{"formula": "a-InZnO (In:Zn = 1:3)", "case": "O atom (neighbours Zn at 2.01 Å (which has 4 O), Zn at 2.02 Å (4 O), In at 2.17 Å (5 O), In at 2.36 Å (5 O); 2.58 Å from the defect) at an O vacancy (charge +2; the missing O was bonded to 2 In and 2 Zn; nearest metals In at 2.4 Å, In at 2.5 Å, Zn at 2.5 Å, Zn at 2.9 Å and Zn at 2.9 Å)", "xc": "r2SCAN with a full core hole", "remark": "such values missed their lab check; a learned potential made the glass", "shift in the O K-edge absorption threshold with respect to the same atom without the defect [eV]": -0.27, "centre-of-gravity shift of the O K-edge absorption spectrum with respect to the same atom in the defect-free cell [eV]": -0.24}
{"formula": "amorphous In-Ga-Zn oxide (In:Ga:Zn = 2:1:1)", "case": "O atom (neighbours Zn at 1.91 Å (which has 4 O), Zn at 1.98 Å (4 O), In at 2.20 Å (5 O), In at 2.39 Å (6 O); 2.67 Å from the defect) at an O vacancy (charge +2; the missing O was bonded to 3 In and 1 Zn; nearest metals In at 2.2 Å, In at 2.6 Å, Zn at 2.7 Å, In at 2.7 Å and In at 3.3 Å)", "xc": "r2SCAN with a full core hole", "remark": "such values missed their lab check; a learned potential made the glass; includes a lasting rearrangement of the glass", "shift in the O K-edge absorption threshold with respect to the same atom without the defect [eV]": 0.02, "centre-of-gravity shift of the O K-edge absorption spectrum with respect to the same atom in the defect-free cell [eV]": -0.28}
{"formula": "amorphous phase of InGaZnO4 (270 K/ps quench)", "case": "O atom (neighbours Zn at 1.85 Å (which has 3 O), In at 2.03 Å (4 O), In at 2.22 Å (6 O); 3.19 Å from the defect) at an O vacancy (charge +2; the missing O was bonded to 2 In and 1 Zn; nearest metals Zn at 2.0 Å, In at 2.0 Å, In at 2.6 Å, Ga at 3.1 Å and Ga at 3.2 Å)", "xc": "r2SCAN with a full core hole", "remark": "such values missed their lab check; a learned potential made the glass", "shift in the O K-edge absorption threshold with respect to the same atom without the defect [eV]": -0.09, "centre-of-gravity shift of the O K-edge absorption spectrum with respect to the same atom in the defect-free cell [eV]": 0.41}
{"formula": "amorphous oxide with a metal composition of In:Ga:Zn = 2:1:3", "case": "O atom (neighbours Ga at 1.90 Å (which has 4 O), Zn at 2.04 Å (4 O), Zn at 2.19 Å (4 O), In at 2.21 Å (5 O); 2.19 Å from the defect) at an O vacancy (charge 0; the missing O was bonded to 3 In and 1 Zn; nearest metals In at 2.2 Å, In at 2.3 Å, Zn at 2.4 Å, Zn at 3.2 Å and Zn at 3.2 Å)", "xc": "LAK with a full core hole on r2SCAN geometries", "remark": "such values missed their lab check; a learned potential made the glass; it may ionize in a larger cell; includes a lasting rearrangement of the glass", "shift in the O K-edge absorption threshold with respect to the same atom without the defect [eV]": 0.06, "centre-of-gravity shift of the O K-edge absorption spectrum with respect to the same atom in the defect-free cell [eV]": -0.32}